Calculated properties

BeHg2Zn2Te5 in R3m; r²SCAN; mean electron effective mass: 0.07 m_e
ScInW2N6 in Pm; GGA-PBEsol (remark: doubtful); mean electron effective mass: 0.99 m_e
Hg1 S2 Sn1 in #5; r²SCAN (remark: doubtful: it relaxed to a cell whose proportions differ from the given one's by over 8%); mean electron effective mass: 0.24 m_e
Ba3 O8 Ta2 in #166; r²SCAN; mean electron effective mass: 0.44 m_e
Ag1 Ba2 Br5 in #15; DFT-LDA; mean electron effective mass: 0.34 m_e
Cd1 O5 Sn2 in #63; DFT-LDA; mean electron effective mass: 0.17 m_e
Pb4AsI5 in C2/m; r²SCAN; mean electron effective mass: 0.21 m_e
Hg1 Pb3 Te4 in #6; TM; mean electron effective mass: 0.31 m_e
As5 B1 Ga4 in #119; GGA-PBEsol; mean electron effective mass: 0.09 m_e
H1 I1 O1 Th1 in #166; rVV10 (remark: doubtful: two programs disagree under rVV10); mean electron effective mass: 1.91 m_e
Ga1 In1 N3 Sc1 in #156; DFT-LDA; mean electron effective mass: 0.35 m_e
S4 Sn1 Ti1 in #17; r²SCAN (remark: doubtful); mean electron effective mass: 0.88 m_e
Mg1 Te6 Zn5 in #156; AM05; mean electron effective mass: 0.10 m_e
Be3Cd5S8 in R3m; GGA-PBEsol; mean electron effective mass: 0.19 m_e
Cd1 Mg2 Se3 Te1 Zn1 in #25; HSE; mean electron effective mass: 0.16 m_e
Ca2 Cr1 Mg1 O6 in #87; r²SCAN; mean electron effective mass: 1.15 m_e